{"formula": "Au5GeSb4", "sg": "I4/mmm, No. 139", "xc": "DFT-r2SCAN", "electronic density of states at the Fermi level N(EF) [per eV per atom]": 0.46}
{"formula": "IrRh4Mo", "sg": "Cmmm, No. 65", "xc": "DFT-r2SCAN", "electric field gradient Vzz at Mo [×10²¹ V/m²]": 0.73, "molybdenum electric field gradient (EFG) asymmetry parameter": 0.68, "magnitude of e²qQ/h at the Mo site [MHz]": 0.388, "highest Mo NQR frequency [MHz]": 0.108}
{"formula": "Ba3In2O4S2", "sg": "I4/mmm", "xc": "r2SCAN shifted to the HSE06 gap", "long-wavelength index of refraction": 2.21, "high-frequency dielectric constant ε∞": 4.89, "589 nm refractive index": 2.37, "long-wavelength refractive-index anisotropy": 0.019, "optical anisotropy Δn (589 nm)": 0.128, "absorption threshold for vertical transitions at α = 1 μm⁻¹ [eV]": 1.39}
{"formula": "YKRb2Br6", "sg": "P2_1/c, No. 14", "xc": "r2SCAN+rVV10", "splitting of the top two valence bands [eV]": 0.00}